With WC, we obtain for manganese gold indium antimonide (MnAu7In2Sb2) (space group I4/mmm, tetragonal) (remark: not the ground state) a N(E) within ~0.4 eV of EF of 0.441 states/eV per atom, a degree of spin polarisation around EF of -10.19 % and a maximum local spin moment of 4.327 Bohr magnetons.
Calculations on Mg2AuAg (space group P4/mmm) with r2SCAN+D4 yield a N(E) within ~0.4 eV of EF of 0.271 states/eV per atom.